Computed values

crystal & symmetry & functional & remark & ΔH_f [eV per atom] & expt. \\
\hline
Ni₅Au₂Sb & I4/mmm, tetragonal & MACE-MPA-0 (machine-learned potential) & - & 0.0 & - \\
Ru₄Co₅ & I4/mmm, tetragonal & SevenNet-l3i5 (machine-learned potential) & doubtful: it relaxed to a cell whose proportions differ from the given one's by over 8% & 0.1 & - \\
Sn2TiS2Se4 & P3m1 & MACE-MPA-0 (machine-learned potential) & doubtful: it includes the strain energy of another functional's geometry & -0.6 & - \\
RuSi2 & P4/mmm & MACE-MPA-0 (machine-learned potential) & - & -0.4 & RuSi2 (phase not stated): formation enthalpy = -16 kcal/mol (298 K) \\